Simulation summary

[a collision-limit estimate on CCSD(T)//PBE0-D3(BJ)] gas-phase reaction Sn(tBu)(NMe2)3 → Sn(NMe2)3 + tBu (remark: not checked against measurements): log10 k∞ (s⁻¹), upper bound, 200 °C = -4.8, log10 k∞ (s⁻¹), upper bound, 300 °C = -0.4, log10 k∞ (s⁻¹), upper bound, 400 °C = 2.7
[a collision-limit estimate on PBE0-D3(BJ)] gas-phase reaction InCl2(OH) → InCl(OH) + Cl (remark: not checked against measurements): log10 k∞ (s⁻¹), upper bound, 200 °C = -22.5, log10 k∞ (s⁻¹), upper bound, 300 °C = -15.7, log10 k∞ (s⁻¹), upper bound, 400 °C = -10.9
[a collision-limit estimate on r2SCAN-D4//PBE0-D3(BJ)] the gas-phase reaction GeMe3(acac) → GeMe2(acac) + Me, acac: acetylacetonato (remark: not checked against measurements): log10 k∞ (s⁻¹), upper bound, 200 °C = -5.8, log10 k∞ (s⁻¹), upper bound, 300 °C = -1.7, log10 k∞ (s⁻¹), upper bound, 400 °C = 1.2
[a collision-limit estimate on ωB97M(2)//PBE0-D3(BJ)] gas-phase reaction Ru(CO)4(N2) → Ru(CO)3(N2) + CO (remark: not checked against measurements): log10 k∞ (s⁻¹), upper bound, 200 °C = 5.3, log10 k∞ (s⁻¹), upper bound, 300 °C = 7.6, log10 k∞ (s⁻¹), upper bound, 400 °C = 9.2
[a collision-limit estimate on ωB97M-V//PBE0-D3(BJ)] gas-phase reaction [In(SiH3)3]2 → 2 In(SiH3)3 (remark: not checked against measurements): log10 k∞ (s⁻¹), upper bound, 200 °C = 11.4, log10 k∞ (s⁻¹), upper bound, 300 °C = 12.7
[a collision-limit estimate on ωB97M(2)//PBE0-D3(BJ)] gas-phase reaction HfCl3(OEt) → HfCl3 + OEt (remark: not checked against measurements): log10 k∞ (s⁻¹), upper bound, 200 °C = -38.2, log10 k∞ (s⁻¹), upper bound, 300 °C = -28.2, log10 k∞ (s⁻¹), upper bound, 400 °C = -21.1
[a collision-limit estimate on CCSD(T)//PBE0-D3(BJ)] gas-phase reaction HfCl4(NH2Me) → HfCl4 + MeNH2 (remark: not checked against measurements): log10 k∞ (s⁻¹), upper bound, 200 °C = 5.7, log10 k∞ (s⁻¹), upper bound, 300 °C = 7.8, log10 k∞ (s⁻¹), upper bound, 400 °C = 9.2
[a collision-limit estimate on ωB97M-V//PBE0-D3(BJ)] gas-phase reaction ZnMe(NMe2) → ZnMe + NMe2 (remark: not checked against measurements): log10 k∞ (s⁻¹), upper bound, 200 °C = -13.4, log10 k∞ (s⁻¹), upper bound, 300 °C = -7.8, log10 k∞ (s⁻¹), upper bound, 400 °C = -3.9
[a collision-limit estimate on PBE0-D3(BJ)] gas-phase reaction [SrCl2]2 → 2 SrCl2 (remark: not checked against measurements): log10 k∞ (s⁻¹), upper bound, 200 °C = -7.0, log10 k∞ (s⁻¹), upper bound, 300 °C = -2.5, log10 k∞ (s⁻¹), upper bound, 400 °C = 0.6
[a collision-limit estimate on ωB97M(2)//PBE0-D3(BJ)] gas-phase reaction Ti(NMe2)3(OPh) → Ti(NMe2)3 + OPh (remark: not checked against measurements): log10 k∞ (s⁻¹), upper bound, 200 °C = -24.3, log10 k∞ (s⁻¹), upper bound, 300 °C = -16.6, log10 k∞ (s⁻¹), upper bound, 400 °C = -11.2
[a collision-limit estimate on ωB97M-V//PBE0-D3(BJ)] the gas-phase reaction SiH3(dmae) → SiH3 + dmae, dmae: 2-dimethylaminoethoxo (remark: not checked against measurements): log10 k∞ (s⁻¹), upper bound, 200 °C = -31.8, log10 k∞ (s⁻¹), upper bound, 300 °C = -22.8, log10 k∞ (s⁻¹), upper bound, 400 °C = -16.5
[a collision-limit estimate on ωB97M-V//PBE0-D3(BJ)] gas-phase reaction [Ti(CF3)4]2 → 2 Ti(CF3)4 (remark: not checked against measurements; the functionals disagree widely; a species has a lower, rearranged form): log10 k∞ (s⁻¹), upper bound, 200 °C = 0.9, log10 k∞ (s⁻¹), upper bound, 300 °C = 4.6, log10 k∞ (s⁻¹), upper bound, 400 °C = 7.1